When Lu3Ni2TaO9 (P21/c, monoclinic) is calculated with r²SCAN+U, the largest atomic moment is 1.66 μB and the lead of parallel spins over the best other order is -45 meV per magnetic atom.

We ran r²SCAN+U on NiMoF6 (R-3, rhombohedral) and found that its volume is 13 Å³ per atom.

We ran r²SCAN on Rb2Au3 (Immm, orthorhombic) and found that its density is 8.68 g/cm³, its energy above competing phases is -35 meV/atom, its cohesive energy is 2.69 eV/atom and its states at Fermi level is 0.19 per eV per atom.

When K7NbSiSe8 (P-4, tetragonal) is calculated with r²SCAN, the volume is 34 Å³ per atom.

We ran r²SCAN+rVV10 on IrO2F2 (P21/c, monoclinic) and found that its formation energy is -1.1 eV per atom.

We ran r²SCAN+rVV10 on Tl6SnI10 (P-31m) and found that its density is 6.84 g/cm³, its energy above competing phases is 4 meV/atom and its cohesive energy is 2.52 eV/atom.

We ran r²SCAN on MoReOs (Ama2, orthorhombic) and found that its bulk modulus is 350 GPa.

When Rb2MnF5 (P4/mmm, tetragonal) is calculated with GGA-PBE, the density is 3.31 g/cm³, the energy above competing phases is -28 meV/atom and the cohesive energy is 4.10 eV/atom.